First-principles data

[r²SCAN] As substituting for Si at the Σ13 (510)[001] symmetric tilt grain boundary in diamond-cubic Si, q = +1, 1 solute atom per 1.51 nm² (remark: not checked against measurements; no finite-size charge correction): solute segregation energy to the lowest-energy site from a substitutional site in bulk Si (negative if bound) = -0.19 eV